DFT results

compound & space group & system & theory & remark & result \\
\hline
orthorhombic In3Al3P2As4 & C222, no. 21 & - & rev-vdW-DF2 & - & calculated width of the largest electronic gap close to EF 1.018 eV; calculated HOMO-LUMO gap 1.018 eV \\
monoclinic TaMoReSe6 & Cm, no. 8 & atomically thin sheet, layer count 1 & HSE06+D3 & - & conduction band minimum below the vacuum level 4.01 eV \\
rhombohedral cesium strontium bromide (CsSrBr3) & R3c, no. 161 & - & SCAN+rVV10 & doubtful: it includes the strain energy of another functional's geometry & ΔHf -2.43 eV/atom \\
Ho2CF2 & - & (11-20) surface slab, roughly 7 angstroms thick & DFT-PBEsol & - & conduction band minimum below the vacuum level 2.69 eV \\
YTaCo4B4 & P4/mmm & neutral Co vacancy, 40-atom cell & DFT-r2SCAN & - & mean outward NN displacement Δr around the defect -0.040 Å; maximum host-atom displacement 0.146 Å \\
tetragonal Hf3TiIn2Al2 & I4mm, no. 107 & - & DFT-r2SCAN & - & volume per atom 19.3 Å^3/atom \\
trigonal In5GaSe6 & P3m1, no. 156 & Pb at the In position (site 2 of 5), 1-in-20 replacement & DFT (LDA) & doubtful: it includes the strain energy of another functional's geometry & ΔE_sub 1.33 eV \\
orthorhombic Ba2Cu2SO3 & Fmmm, no. 69 & - & DFT-PBEsol & - & volume per atom 17.1 Å^3/atom \\